First-principles data

r2SCAN+rVV10 predicts that the band of the N-C stretch of CH3 bonded to N (mixed with the C-C stretch of CH3 bonded to C; the 3rd highest in wavenumber of 3 such; 2 modes per cell) at the reacting site after the step O-H* + Hf(NEtMe)4 → O-Hf(NEtMe)3* + HNEtMe on amorphous SiO2 surface model (OH coverage = 4.1 nm⁻²) (lateral cell size 1.5 nm²) (remark: one small patch, and a learned potential made the glass; the product may have lower forms) has a d_avg of the bonds involved in the stretching mode of 1.465 Å, a Cartesian interatomic force constant along the bond of 18.7 eV/Å² and a participation of the named motion in the band of 19 %. PBEsol gives the band of the symmetric C-H stretch of CH2 bonded to C and N (the higher in wavenumber of 2 such; one mode per cell) at the reacting site after the step O-H* + Hf(NEtMe)4 → O-Hf(NEtMe)3* + HNEtMe on (2×1)-reconstructed Si(100) surface with each dimer capped by one OH and one H and all OH on the same side of the row (lateral cell size 1.2 nm²) (remark: the product may have lower forms) a d_avg of the bonds involved in the stretching mode of 1.111 Å. PBEsol gives the band of the Hf-O stretch of O bonded to two Al and Hf (mixed with the skeletal bend at Al bonded to six O; Al-O stretch of O bonded to two Al and Hf; one mode per cell) at the reacting site before the step O-HfCl3* + H2O → O-HfCl2(OH)* + HCl (earlier: HfCl4 binds at O-H and loses Cl as HCl) on hydroxylated α-Al2O3(0001), with 15.3 bridging OH per nm² (1.4 nm² cell) a d_avg of the bonds involved in the stretching mode of 1.979 Å. r2SCAN+rVV10 gives the band of the O-H stretch of OH bonded to two Zr (6 modes per cell) on ZrO2(-111) (monoclinic, hydroxylated, 4.5 bridging OH/nm²) (lateral cell size 1.3 nm²) a d_avg of the bonds involved in the stretching mode of 0.964 Å and a Cartesian interatomic force constant along the bond of 48.3 eV/Å². PBEsol gives the band of the antisymmetric Mo-O stretch of O bonded to Hf and Mo (mixed with the bend of OH bonded to two Hf; 3 modes per cell) at the reacting site after the step O-H* + MoO2Cl2 → O-MoO2Cl* + HCl on hydroxylated (-111)-oriented monoclinic HfO2 surface with 2.3 × 10¹⁴ terminal and 2.3 × 10¹⁴ bridging OH per cm² (lateral cell size 1.3 nm²) (remark: the product may have lower forms) a d_avg of the bonds involved in the stretching mode of 1.777 Å. r2SCAN+rVV10 gives the band of the antisymmetric N-H stretch of weakly hydrogen-bonded NH2 bonded to Si (2 modes per cell) at the reacting site before the step N-H* + SiMe3Cl → N-SiMe3* + HCl on (0001) face of beta-Si3N4 carrying 6.0 NH2 sites and 6.0 NH sites per nm² (lateral cell size 1.5 nm²) a d_avg of the bonds involved in the stretching mode of 1.011 Å, a Cartesian interatomic force constant along the bond of 41.8 eV/Å² and a hydrogen-to-nitrogen distance in the hydrogen bond of 2.24 Å.